Pt3Ru (Pm-3m) was studied in LDA, where its density of states within about 0.4 eV of the Fermi level equals 1.377 states/eV per atom and its energy of mixing from Pt and Ru in the Fm-3m structure equals 37.46 meV/atom. Within PBEsol, Rh2GeSb (Pmc21) is found to have a lowest optical phonon at the zone centre (negative if imaginary) of 87.37 cm⁻¹, an electron-phonon coupling constant λ of 0.216 and an electrons' mean free path at 300 K of 12.38 nm. Within r2SCAN, rutile niobium(IV) oxide (P42/mnm) is found to have a density of 5.873 g/cm³, a lattice constant a of 4.943 Å, a lattice constant c of 2.891 Å and a mean distance from the Nb site to its 6 nearest neighbours of 2.052 Å. Experiment gives NbO2 (P42/mnm) a density of 5.9 g/cm³ (rutile type) and a = 4.84, c = 2.99 Å (rutile type, powder). MgAg2SiTe4 (I-42m) was studied in r2SCAN, where its electron effective mass equals 0.15 electron masses. LaAg2GeSi (I4mm) (+2.4% biaxial strain in the (001) plane) was studied in HISS, where its lowest optical phonon at the zone centre (negative if imaginary) equals 76.18 cm⁻¹. Within r2SCAN, BiSn2Cd2As3 (C2) is found to have a lattice constant a of 13.82 Å, a lattice constant b of 6.238 Å, a lattice constant c of 6.343 Å, a density of 6.092 g/cm³, a mean distance to the nearest neighbour of 2.674 Å and a β of the conventional cell of 116.7 °. Within OFR2, VNb3O10 (Pm) (remark: doubtful: it includes the strain energy of another functional's geometry) is found to have an energy of mixing from V2O5 and Nb2O5 in the Pmmn structure of 12.12 meV/atom. Within r2SCAN, ordered Hf0.5Ti0.5NiW (Imm2) is found to have a volume of 15 Å³ per atom. Within r²SCAN+D3(BJ)-ATM, AgYBaS2Te (Cmcm) (remark: doubtful) is found to have a mean electronic relative permittivity of 6.077 and a long-wavelength refractive index (mean over directions) of 2.465. MoTi4 (R-3m) was studied in PBEsol, where its volume equals 16 Å³ per atom. Within HSE06, Na2MgHgF6 (R3) (+0.5% uniaxial strain along [1-100]) is found to have a calculated smallest direct gap of 5.082 eV. GaZnScSi (Pmmm) (in the unit cell of ScZnGaAl) was studied in SCAN (remark: doubtful), where its mean Fermi velocity equals 6.472 10⁵ m/s. Within r2SCAN, Mo3TaHf2 (Cmm2) is found to have a calculated band gap of 0.0 eV. Within PBEsol, K2AcAlSe4 (P2/m) is found to have a formation energy of -1.3 eV per atom. Within evGW@r²SCAN, Sb2SnSe5 (P1) (-1.6% biaxial strain in the (001) plane) is found to have a calculated smallest direct gap of 2.675 eV. Within HSE06, monoclinic HfO2 (P21/c) (+2% uniaxial strain along [001]) is found to have a calculated band gap of 5.7 eV. When unstrained HfO2 (monoclinic, P21/c) is measured, the band gap is 5.7 eV. Within DD-RSH-CAM, Ac2CdO4 (I4/mmm) is found to have a calculated smallest direct gap of 5.236 eV. Within HSE06, Mn2C (Pnnm) (remark: doubtful) is found to have a volume of 11 Å³ per atom. Within HSE06, Ba2CaMgZn2Se6 (C2/m) (remark: doubtful: it includes the strain energy of another functional's geometry) is found to have an energy of mixing from BaCaZnSe3 and BaMgZnSe3 in the Cmcm structure of -2.102 meV/atom. Within PBEsol, WZ indium monophosphide (ε_biax = -0.8% in the (11-20) plane) (remark: doubtful) is found to have a mean electronic relative permittivity of 11.30 and a long-wavelength refractive index (mean over directions) of 3.362. Measurements on unstrained InP (phase not stated) find a refractive index of 3.1 (300 K, infrared). Measurements on unstrained InP (zincblende, F-43m) find an electronic permittivity of 9.55. Pd2In3Mg2Sr (Cm) was studied in SevenNet-0 (machine-learned potential), where its bulk modulus equals 54 GPa. Within PET-OMAD-S (machine-learned potential), Pd3Mo (Pmm2) (remark: without LO-TO splitting) is found to have a highest zone-center phonon of 229 cm⁻¹. Within HSE06, CdSiBr6 (R-3) is found to have a calculated band gap of 2.2 eV. Within r2SCAN, Hg2GePbBi4 (I-4) is found to have a formation energy of 0.2 eV per atom. Within r2SCAN, calcium titanium trioxide (CaTiO3) (R3c) (remark: without LO-TO splitting) is found to have a highest zone-center phonon of 831 cm⁻¹. AuV (P4/nmm) (in the unit cell of TiAu) was studied in AM05, where its magnetic moment equals 0.3 μB per atom. Within PBEsol, Cu2LaSrAs2 (P-3m1) is found to have a resistivity times mean free path, ρλ (in the basal plane) of 20.61 10⁻¹⁶ Ω m², a resistivity times mean free path, ρλ (along c) of 186.9 10⁻¹⁶ Ω m², a Poisson's ratio (Hill average) of 0.235, a longitudinal speed of sound in a polycrystal of 4.699 km/s, a transverse speed of sound in a polycrystal of 2.764 km/s and an elastic Debye temperature of 329.5 K. Ga3Ca2Si (Cm) was studied in HSE06, where its calculated band gap equals 0.0 eV. Within vdW-DF-cx, GaPtSi (F-43m) is found to have a volume of 17 Å³ per atom. Ga2PtRh3 (P2/m) (+3% (001) biaxial strain, out-of-plane dimension fixed) was studied in TM, where its density of states within about 0.2 eV of the Fermi level equals 0.764 states/eV per atom. Within PBEsol, AgPd3Hf2 (P4mm) is found to have a volume of 17 Å³ per atom. Al3In4P4Sb3 (R3m) was studied in HSE06, where its calculated band gap equals 0.3 eV.